Simulation summary

[MS0] AuIn2 in Fm-3m (remark: doubtful): density of states within about 0.4 eV of the Fermi level = 0.299 states/eV per atom
[HSE06] Co1 Cs3 H6 in Fm-3m, (110) surface plane, 9.3 Å thick film: surface energy = 0.31 J/m²
[r2SCAN] In1 Sc3 Zn2 in P4/mmm, magnesium atom occupying an indium lattice site (MgIn), doped with 11.1% magnesium: lattice constant a = 3.342 Å, lattice constant c = 10.60 Å, mean distance from the doped site to its 14 nearest neighbours = 3.223 Å, change in volume per atom = 0.117 %
[r2SCAN] In1 Pd6 V1 in P4/mmm, titanium atom occupying a vanadium lattice site (Ti_V), sublattice concentration 1/4 (remark: doubtful): lattice constant a = 3.940 Å, lattice constant c = 7.896 Å, mean distance from the doped site to its 12 nearest neighbours = 2.750 Å, change in volume per atom = 0.225 %
[HSE06] Au2 In1 Sb1 in R-3m, (11-20) surface plane, 6.3 Å thick film: calculated band gap = 0.00 eV
[r2SCAN+rVV10] V2CrS4Se2 in P3m1, Br substituting for Se (site 2 of 2), 1 in 8 (remark: doubtful: the cells may be in different spin or electronic states, so their differences needn't come from the stated change): lattice constant a = 3.243 Å, lattice constant c = 19.12 Å, mean distance from the doped site to its 3 nearest neighbours = 2.593 Å, change in volume per atom = 4.043 %
[r2SCAN] perovskite YTiO3 in Pnma, Ru substituting for Ti, 1 in 8: net spin moment of the cell = 6 μB, largest spin moment on one atom = 0.691 μB
[HSE06] Cl2 Li1 O4 Sb3 in Amm2: calculated band gap = 2.94 eV
[r2SCAN] C4 Hf1 Mo2 N2 Ti3 in C2: density of states within about 0.4 eV of the Fermi level = 0.347 states/eV per atom
[HSE06] Hf3ZrFe4 in P4/mmm, (110) surface, 11.0 Å film: work function = 4.33 eV
[vdW-DF-C09] Mg1 Nb2 O8 Zr1 in P2, neutral oxygen vacancy (VO) (site 3 of 4), 48-atom cell, μi = μi(pure element) (remark: doubtful: it includes the strain energy of another functional's geometry): defect formation energy = 7.14 eV
[vdW-DF3-opt2] beta-MoB, (100) surface plane, 7.8 Å thick film: density of states within about 0.2 eV of the Fermi level = 0.655 states/eV per atom
[r2SCAN+rVV10] BaTiO3 in Amm2, Mg substituting for Ti, 1 in 8: substitution energy = 6.34 eV
[PBEsol] stannite Cu2CdSnS4, molybdenum atom occupying a tin lattice site (MoSn), sublattice concentration 1/5 (remark: doubtful: the moment doesn't fit the electron count, so bands are partly filled on this k-mesh): net spin moment of the cell = 1.752 μB, largest spin moment on one atom = 1.178 μB
[r2SCAN] Al1 Mo4 Nb2 Ti1 in R-3m, neutral aluminum on the molybdenum site (AlMo) (14-fold site), 32-atom cell, μi = μi(pure element): defect formation energy = -0.64 eV
[HSE06] Ca3 Mg1 O12 Ti4 in Pm: density = 4.024 g/cm³, mean distance to the nearest neighbour = 1.964 Å, lattice constant a = 5.300 Å, lattice constant b = 7.580 Å, lattice constant c = 5.425 Å, β of the conventional cell = 91.21 °